First-principles data

crystal	space group	case	functional	remark	mean Fermi velocity [×10⁵ m/s]
CsCl-type HfRh	-	r2SCAN-relaxed structure	DFT-PBEsol	the lattice has imaginary phonons at 295 K in one or more functionals	6.09
strontium copper phosphide (Sr₂Cu₆P₅)	I4/mmm	r2SCAN-relaxed structure	LAK	-	5.70
SrGaGe	P63/mmc	r2SCAN structure	r2SCAN + SOC	-	4.99
intermetallic LaMg₄Cu	P6̄2m	r2SCAN-relaxed structure	LAK	-	4.32